We ran DFT (PBE) on Sc5MnSi4 (space group C2/m) and found that its crystallographic density Dx is 3.58 g/cm3, its cohesive energy is 4.96 eV per atom and its total DOS at the Fermi energy is 0.62 per eV per atom. When Hf3Ta2O11 (space group P-1) is calculated with r2SCAN meta-GGA, the crystallographic density Dx is 9.58 g/cm3 and the cohesive energy is 7.45 eV per atom. We ran r2SCAN meta-GGA on CaLaCuO4 (space group I4mm) and found that its crystallographic density Dx is 5.82 g/cm3, its energy relative to the most stable decomposition products is 37 meV atom⁻¹ and its cohesive energy is 5.54 eV per atom. When Rb2CaBr4 (space group I4/mmm) is calculated with r2SCAN+rVV10, the crystallographic density Dx is 3.31 g/cm3, the energy relative to the most stable decomposition products is 38 meV atom⁻¹ and the cohesive energy is 3.52 eV per atom. We ran r2SCAN meta-GGA on BaCaAlRuO6 (space group P1) and found that its crystallographic density Dx is 5.75 g/cm3, its energy relative to the most stable decomposition products is 75 meV atom⁻¹ and its cohesive energy is 5.63 eV per atom. We ran r2SCAN+rVV10 on Cs3Th2Cl9 (space group P6_3/mmc) and found that its crystallographic density Dx is 4.21 g/cm3 and its cohesive energy is 4.27 eV per atom. When UCo2Be2 (space group I4/mmm) is calculated with DFT (PBE), the crystallographic density Dx is 10.03 g/cm3, the energy relative to the most stable decomposition products is 133 meV atom⁻¹, the cohesive energy is 4.89 eV per atom and the total DOS at the Fermi energy is 0.84 per eV per atom. When LaZrPN4 (space group Cmcm) is calculated with r2SCAN+rVV10, the crystallographic density Dx is 5.89 g/cm3 and the cohesive energy is 6.22 eV per atom. We ran r2SCAN+U on Rb4Ti3F13 (space group I-4) and found that its crystallographic density Dx is 3.55 g/cm3 and its energy relative to the most stable decomposition products is 39 meV atom⁻¹. We ran r2SCAN+rVV10 on Ag3AuTe2 (space group Pc) and found that its crystallographic density Dx is 8.74 g/cm3 and its cohesive energy is 3.11 eV per atom. When Ag3AuTe2 (petzite, I4132) is measured, the density is 9.1 g/cm³. We ran r2SCAN meta-GGA on ThMnCuGe2 (space group P4_2/mmc) and found that its crystallographic density Dx is 9.05 g/cm3, its cohesive energy is 4.71 eV per atom and its total DOS at the Fermi energy is 0.293 per eV per atom. We ran r2SCAN meta-GGA on Sm2(CN2)3 (space group C2/m) and found that its crystallographic density Dx is 4.67 g/cm3 and its energy relative to the most stable decomposition products is -274 meV atom⁻¹.